InAuCu₂ (P4/mmm, #123) was studied in r2SCAN+SOC, where its DOS within ~0.2 eV of EF equals 0.253 states/eV per atom.
Within OFR2, ZrTe (P-6m2) (-1.5% uniaxial strain along [11-20]) is found to have a DOS within ~0.2 eV of EF of 0.145 states/eV per atom, an E(ε) − E(0) of 1.647 meV per atom and a σ_uniaxial (tensile > 0) of -1.562 GPa.
hcp In (P6₃/mmc, #194) (started as Cmcm) was studied in HSE06, where its DOS within ~0.2 eV of EF equals 0.394 states/eV per atom and its Fermi velocity averaged over the Fermi surface equals 15.47 10⁵ m/s.
Within PBEsol, Au₃Ti (Pm3̄m, #221) is found to have a DOS within ~0.2 eV of EF of 1.475 states/eV per atom, a Fermi velocity averaged over the Fermi surface of 2.265 10⁵ m/s, a DOS spin polarization near EF of 54.35 % and a maximum site-projected spin moment of 1.087 Bohr magnetons.